Calculated properties

Calculations on the (110) surface of Y4HfN5 [I4/m] (5.3 Å film) with PET-OMAD-S (machine-learned potential) yield a surface energy σ of 1.8 J/m2. Calculations on the YNiIn(10-10) surface [P-62m] (6.4 Å thin film) with PET-OMat-S (machine-learned potential) yield a surface energy σ of 1.2 J/m2. Calculations on the Zr2Ni2GeSb(110) surface [I-42d] (8.4 Å thin film) with r²SCAN+rVV10 yield a surface energy σ of 1.9 J/m2. With PET-OMat-S (machine-learned potential), we obtain for the (0001) surface of Au2CuZn4 [R-3m] (6.8 Å film) a surface energy σ of 0.8 J/m2. Calculations on the Ta5W(101) surface [P4/mmm] (12.4 Å thin film) with DFT-PBEsol yield a surface energy σ of 3.1 J/m2. Calculations on the (010) surface of Ba2SeTe [Pmmn] (13.5 Å film) with DFT (LDA) (remark: doubtful: it includes the strain energy of another functional's geometry) yield a surface energy σ of 0.4 J/m2. With DFT-PBEsol, we obtain for the La5IrGa2(100) surface [Pbam] (7.9 Å thin film) a surface energy σ of 0.8 J/m2. With DFT (LDA), we obtain for the RbAgInCl6(100) surface [C2] (3.5 Å thin film) (remark: doubtful: it includes the strain energy of another functional's geometry) a surface energy σ of 0.3 J/m2. Calculations on the ordered Cd0.5Hg0.5Te(001) surface [Pnma] (6.0 Å thin film) with Stillinger-Weber (force field) yield a surface energy σ of 0.3 J/m2. Calculations on the Co2NiCu(100) surface [I-4m2] (5.3 Å thin film) with DFT-PBEsol yield a surface energy σ of 2.6 J/m2. With MACE-MPA-0 (machine-learned potential), we obtain for the Cr3N2(0001) surface [R-3c] (9.4 Å thin film) a surface energy σ of 2.0 J/m2. With BEEF-vdW, we obtain for the Co4PdNi(11-20) surface [P-6m2] (6.3 Å thin film) (remark: doubtful: it includes the strain energy of another functional's geometry) a surface energy σ of 2.1 J/m2. Calculations on the (11-20) surface of Ca2Au2PSb [P3m1] (8.9 Å film) with vdW-DF3-opt2 (remark: doubtful: it includes the strain energy of another functional's geometry) yield a surface energy σ of 0.8 J/m2. Calculations on the K2Cd3SnP4(010) surface [Cm] (8.6 Å thin film) with PET-MAD-S 1.6+D3(BJ) (machine-learned potential) yield a surface energy σ of 0.7 J/m2. Calculations on the Rb2TaF2Br4(110) surface [C2/m] (11.9 Å thin film) with DFT-HSE06 (remark: doubtful: it includes the strain energy of another functional's geometry) yield a surface energy σ of 0.0 J/m2. With r²SCAN+D3(BJ)-ATM, we obtain for the ZnGa4As4S(11-20) surface [R3m] (7.9 Å thin film) a surface energy σ of 0.8 J/m2. With DFT-PBEsol, we obtain for the (11-20) surface of CoAuAgSn2 [P3m1] (8.7 Å film) (remark: doubtful: the cells may differ in a second way, such as a distortion that only some of them made, so their differences needn't come from the stated change) a surface energy σ of 0.7 J/m2. With HSEsol, we obtain for the Ir3Ga2Al(101) surface [P4/mmm] (8.6 Å thin film) (remark: doubtful: it includes the strain energy of another functional's geometry) a surface energy σ of 2.5 J/m2. With HSE12s, we obtain for the (100) surface of Pd5Zn2Si [Pbam] (10.7 Å film) (remark: doubtful: it includes the strain energy of another functional's geometry) a surface energy σ of 1.3 J/m2. Calculations on the (001) surface of Ca3Au4Ge2 [C2/m] (15.9 Å film) with DFT-HSE06 (remark: doubtful: it includes the strain energy of another functional's geometry) yield a surface energy σ of 0.6 J/m2. With optPBE-vdW, we obtain for the TaVN(11-20) surface [P3m1] (4.5 Å thin film) (remark: doubtful: it includes the strain energy of another functional's geometry) a surface energy σ of 2.9 J/m2. Calculations on the (001) surface of ZrNb2Mo2 [Cmcm] (7.0 Å film) with r²SCAN+rVV10 yield a surface energy σ of 2.6 J/m2. With DFT-HSE06, we obtain for the (100) surface of IrZn8 [I4/mmm] (12.2 Å film) (remark: doubtful: it includes the strain energy of another functional's geometry) a surface energy σ of 0.9 J/m2. Calculations on the Pt3Ag7(110) surface [Pmm2] (9.2 Å thin film) with DFT-r2SCAN yield a surface energy σ of 1.1 J/m2.